crystal; space group; system; theory; remark; result
antiperovskite Sc3InN; -; Ga-for-In substitution, 1 in 7; PBEsol; -; average DOS within approximately ±0.4 eV of the Fermi level 0.450 states/eV per atom
hexagonal ZrNiAl; P-62m; -; LDA; -; average DOS within approximately ±0.4 eV of the Fermi level 0.576 states/eV per atom
tetragonal Rh2PdZn3; P4/mmm; -; PBEsol; -; average DOS within approximately ±0.4 eV of the Fermi level 0.495 states/eV per atom
tetragonal SrAgZnSi2; I-4m2; Al-for-Zn substitution, 1 in 5; PBEsol; -; average DOS within approximately ±0.4 eV of the Fermi level 0.215 states/eV per atom
fluorite-type cobalt disilicide; Fm-3m; Pt-for-Si substitution, 1 in 16; HSE03; -; average DOS within approximately ±0.4 eV of the Fermi level 0.284 states/eV per atom
TaV3B4; Cm; -; r2SCAN; -; "average DOS within approximately ±0.4 eV of the Fermi level 0.301 states/eV per atom; TaB–VB mixing energy (Cmcm endmembers as reference) 39.24 meV/atom"
rhombohedral Mg2LaNi9; R-3m; neutral Ni vacancy (site 2 of 3), 36-atom cell; HISS; doubtful: the cells may be in different spin or electronic states, so their differences needn't come from the stated change; "average DOS within approximately ±0.4 eV of the Fermi level 0.262 states/eV per atom; electron spin polarization in an energy window around E_F -11.54 %; total magnetization of the cell 13.18 μ_B; largest on-site spin moment 0.954 μ_B"
tetragonal Hf2PtSi2; P4/mbm; neutral Pt vacancy, 40-atom cell; PBEsol; -; average DOS within approximately ±0.4 eV of the Fermi level 0.391 states/eV per atom
trigonal LaY2Ga6; P-31m; -; LDA; -; average DOS within approximately ±0.4 eV of the Fermi level 0.451 states/eV per atom
tetragonal YTe2; P4/nmm; neutral Te vacancy (5-fold site), 24-atom cell; r2SCAN+rVV10; -; average DOS within approximately ±0.4 eV of the Fermi level 0.333 states/eV per atom
cubic Cr6PdRh; Pm-3; -; revTPSS; -; average DOS within approximately ±0.4 eV of the Fermi level 1.307 states/eV per atom
trigonal calcium digermanide; P-3m1; neutral Ge vacancy (site 2 of 4), 36-atom cell; PBEsol; -; average DOS within approximately ±0.4 eV of the Fermi level 0.246 states/eV per atom
trigonal Au3CuSn4; P-3m1; neutral Au vacancy (site 3 of 4), 48-atom cell; SOGGA11; -; average DOS within approximately ±0.4 eV of the Fermi level 0.357 states/eV per atom
NaSi6; Cmcm; -; GFN1-xTB (tight binding); -; average DOS within approximately ±0.4 eV of the Fermi level 0.356 states/eV per atom
MgRh2BiO6; R3; neutral Rh vacancy (site 1 of 2), 40-atom cell; HSE06; doubtful: the average over energy may be far from the value at the Fermi level itself, and can even change the other way; average DOS within approximately ±0.4 eV of the Fermi level 0.105 states/eV per atom
monoclinic In4HgTe3; P2/c; Bi-for-Te substitution (site 2 of 3), 1 in 12; MS-PBEl; -; average DOS within approximately ±0.4 eV of the Fermi level 0.376 states/eV per atom
orthorhombic Ta2Zn3Al3; Pmmm; neutral Zn-on-Al antisite (site 2 of 3), 32-atom cell; r2SCAN+rVV10; -; average DOS within approximately ±0.4 eV of the Fermi level 0.266 states/eV per atom
Ag14InSn; P4/mmm; neutral Ag vacancy (site 1 of 5), 32-atom cell; r2SCAN; -; average DOS within approximately ±0.4 eV of the Fermi level 0.290 states/eV per atom
La2Os4Ga3CuC2; I4mm; -; HSEsol+SOC; -; average DOS within approximately ±0.4 eV of the Fermi level 0.229 states/eV per atom
trigonal AgAl; P3m1; Zn-for-Al substitution (site 1 of 3), 16.7% Zn; WC; -; average DOS within approximately ±0.4 eV of the Fermi level 0.318 states/eV per atom
orthorhombic La2Pt4Al3Si; C222; Ga-for-Pt substitution (site 3 of 3), 1 in 12; r2SCAN+D3(BJ); -; average DOS within approximately ±0.4 eV of the Fermi level 0.524 states/eV per atom
orthorhombic Ti4ZnN2; Cmcm; neutral Ti vacancy (14-fold site), 42-atom cell; r2SCAN; -; average DOS within approximately ±0.4 eV of the Fermi level 0.494 states/eV per atom
Sc3ZnC; Cmcm; -; vdW-DF3-opt2; -; average DOS within approximately ±0.4 eV of the Fermi level 0.990 states/eV per atom
BaPd4B; Pnma; neutral B vacancy, 24-atom cell; AM05; -; average DOS within approximately ±0.4 eV of the Fermi level 0.349 states/eV per atom
cubic Ba4LaSn3O12; Im-3m; neutral Ba vacancy, 40-atom cell; PBEsol; -; average DOS within approximately ±0.4 eV of the Fermi level 0.711 states/eV per atom
cubic RuPdGa2; Fm-3m; neutral Pd-on-Ga antisite, 32-atom cell; PBEsol; -; average DOS within approximately ±0.4 eV of the Fermi level 0.390 states/eV per atom
monoclinic Ta6Nb2CN3; P2/m; neutral N vacancy (site 1 of 3), 24-atom cell; HSE03; -; average DOS within approximately ±0.4 eV of the Fermi level 0.434 states/eV per atom
tetragonal Sr2CaAu2; P4/mbm; Ta-for-Ca substitution, 1 in 6; r2SCAN+SOC; -; average DOS within approximately ±0.4 eV of the Fermi level 0.650 states/eV per atom
tetragonal Nb5Te4; I4/m; -; HISS; -; average DOS within approximately ±0.4 eV of the Fermi level 0.440 states/eV per atom
trigonal SrCaSi4; P-3m1; Sc-for-Ca substitution, 1 in 4; LAK; -; average DOS within approximately ±0.4 eV of the Fermi level 0.199 states/eV per atom
hexagonal Sc4InC2S; P-6m2; neutral S-on-In antisite, 32-atom cell; r2SCAN; -; average DOS within approximately ±0.4 eV of the Fermi level 0.243 states/eV per atom
CaF2-type platinum dialuminide; -; -; BEEF-vdW; -; average DOS within approximately ±0.4 eV of the Fermi level 0.398 states/eV per atom